According to r2SCAN, RbPt5Ge2 [Immm, No. 71] has a G-modulus of 54 GPa and a modulus of elasticity of 142 GPa.

According to r2SCAN, Zr3Ta2Ga3 [P63/mcm] has a G-modulus of 91 GPa and a modulus of elasticity of 227 GPa.

According to r2SCAN, KYGeS4 [P2_1, No. 4] has a G-modulus of 16 GPa and a modulus of elasticity of 39 GPa.

According to r2SCAN+rVV10, Ag2CdSiSeS3 [Pmn2_1, No. 31] has a G-modulus of 15 GPa and a modulus of elasticity of 42 GPa.

According to r2SCAN, MgPd2Cu [I4/mmm, No. 139] has a G-modulus of 50 GPa and a modulus of elasticity of 133 GPa.

At the r2SCAN+U level, Ba2VO4 [P2_1/c, No. 14] shows a G-modulus of 33 GPa and a modulus of elasticity of 85 GPa.

At the r2SCAN+rVV10 level, Hf3Sn [I4/mmm, No. 139] shows a G-modulus of 71 GPa and a modulus of elasticity of 177 GPa.

At the r2SCAN level, LuGe2 [Cmcm, No. 63] shows a G-modulus of 53 GPa and a modulus of elasticity of 130 GPa.

According to r2SCAN, Ni8Pd3As4 [Fm-3m, No. 225] has a G-modulus of 63 GPa and a modulus of elasticity of 171 GPa.

According to r2SCAN, CuRhS4 [P2_1/c, No. 14] has a G-modulus of 56 GPa and a modulus of elasticity of 144 GPa.

At the r2SCAN level, LiSrBS3 [Pnma, No. 62] shows a G-modulus of 21 GPa and a modulus of elasticity of 54 GPa.

According to r2SCAN, Ni3PtSi4 [P2_1/m, No. 11] has a G-modulus of 92 GPa and a modulus of elasticity of 236 GPa.

According to r2SCAN, eulytite (bismuth orthosilicate) has a G-modulus of 56 GPa and a modulus of elasticity of 130 GPa.

At the r2SCAN+rVV10 level, SrAg [P6_3/mmc, No. 194] shows a G-modulus of 10 GPa and a modulus of elasticity of 26 GPa.

According to r2SCAN, PtGeS [Pca2_1, No. 29] has a G-modulus of 86 GPa and a modulus of elasticity of 217 GPa.

At the r2SCAN level, TmPt8 [I4/mmm] shows a G-modulus of 80 GPa and a modulus of elasticity of 216 GPa.

According to r2SCAN, Fe31Si [Fm-3m, No. 225] has a G-modulus of 67 GPa and a modulus of elasticity of 179 GPa.

According to r2SCAN, Pd3Ge [I4/mcm, No. 140] has a G-modulus of 48 GPa and a modulus of elasticity of 131 GPa.

According to r2SCAN+U, Zn3Ni2Mn4O12 [C2/c, No. 15] has a G-modulus of 70 GPa and a modulus of elasticity of 187 GPa.

At the r2SCAN level, enargite-type Cu3SbS4 shows a G-modulus of 31 GPa and a modulus of elasticity of 83 GPa.

According to r2SCAN, BaIn2O4 [Pnma, No. 62] has a G-modulus of 63 GPa and a modulus of elasticity of 165 GPa.

According to r2SCAN, V3Mn3Si2 [R3m] has a G-modulus of 113 GPa and a modulus of elasticity of 286 GPa.

At the r2SCAN level, HfSbH [P-6m2, No. 187] shows a G-modulus of 84 GPa and a modulus of elasticity of 203 GPa.

According to r2SCAN+rVV10, Sc4As3S [R-3m, No. 166] has a G-modulus of 66 GPa and a modulus of elasticity of 162 GPa.